cubic MnPo2 (Pa-3, No. 205) was studied in r2SCAN+rVV10, where its maximum magnetic moment on an individual atom equals 4.37 μ_B, its saturation magnetic polarisation Js equals 0.00 T, its absolute value of the spin polarization at EF equals 0.00 % and its ferromagnetic stabilization energy relative to the lowest competing magnetic order equals -102 meV per magnetic atom.

Within r2SCAN+rVV10, MoNi2ZnP3 (Pm) is found to have an E_f of -0.47 eV/atom.

Within DFT (r2SCAN), triclinic VPd2LaO6 (P-1, No. 2) is found to have a net magnetization of 0.00 Bohr magnetons per atom.

Within r2SCAN+rVV10, a cubic Sc4C3(310) slab (I-43d, No. 220) (remark: may be polar) is found to have a surface energy σ of 2.16 J/m^2.

Within DFT (r2SCAN), SrCaNd2Co4 (Pm) (remark: 4f levels left out) is found to have a computed bandgap of 0.00 eV.

orthorhombic Zn3Pr (Pnma, No. 62) was studied in DFT (r2SCAN), where its average volume per atom equals 19.6 Å^3/atom.

Within DFT (r2SCAN), orthorhombic MoVC (Pca21, No. 29) is found to have an average volume per atom of 11.6 Å^3/atom.

Within DFT (r2SCAN), monoclinic Cr3Tb3Te4 (Pm, No. 6) is found to have an E_f of -0.61 eV/atom.